Calculated properties

NbSiC$_{2}$ [R3m, no. 160] | TPSS | density of states within about 0.2 eV of the Fermi level 0.458 states/eV per atom | mean Fermi velocity 3.328 10⁵ m/s
ordered AlSb$_{0.5}$As$_{0.5}$ [P-4m2, no. 115] | LAK | volume 27 Å³/atom